HSE06 on r2SCAN geometries gives an O atom (bonded to 3 Ga; to 2 Ga without the defect; 2.74 Å from the defect) at an O vacancy holding one H (charge -1; as H on metal; the missing O was bonded to 1 In and 2 Ga; nearest metals Ga at 1.7 Å, Ga at 1.8 Å, In at 2.5 Å, Ga at 3.4 Å and Zn at 3.4 Å) in a-InGaZnO4 (cooling rate 270 K/ps) (remark: such values missed their lab check; a learned potential made the glass; metals trap two of the electrons, and in HSE06 such forms are almost never as stable as charge +1; includes a lasting rearrangement of the glass) a ¹⁷O C_Q of 6.14 MHz. HSE06 on r2SCAN geometries predicts that an O atom (bonded to 1 In and 2 Ga at 1.86 to 2.19 Å) in amorphous In-Ga oxide (In:Ga = 1:1) (defect-free, quenched sample 1) (remark: such values missed their lab check; a learned potential made the glass) has a ¹⁷O C_Q of 5.38 MHz. HSE06 on r2SCAN geometries predicts that an O atom (bonded to 3 In and 1 Zn; to 2 In and 1 Zn without the defect; 2.99 Å from the defect) at an O vacancy (charge +2; the missing O was bonded to 1 In, 1 Ga and 2 Zn; nearest metals Zn at 2.1 Å, In at 2.5 Å, Ga at 2.6 Å, Zn at 2.7 Å and Zn at 3.5 Å) in amorphous InGaZnO_x (In/Ga/Zn molar ratio 4/2/3) (remark: such values missed their lab check; a learned potential made the glass; includes a lasting rearrangement of the glass) has a ¹⁷O C_Q of 2.59 MHz. LAK on r2SCAN geometries predicts that an O atom (bonded to 2 In and 1 Ga; 2.74 Å from the defect) at an O vacancy holding one H (charge -1; as H on metal; the missing O was bonded to 1 Ga and 2 Zn; nearest metals Zn at 1.6 Å, Ga at 1.6 Å, Zn at 2.2 Å, Zn at 2.6 Å and In at 3.3 Å) in amorphous InGaZnO_x (In/Ga/Zn molar ratio 2/1/1) (remark: such values missed their lab check; a learned potential made the glass; the structure isn't a minimum in HSE06; it may ionize in a larger cell; metals trap two of the electrons, and in HSE06 such forms are almost never as stable as charge +1) has a ¹⁷O C_Q of 5.76 MHz.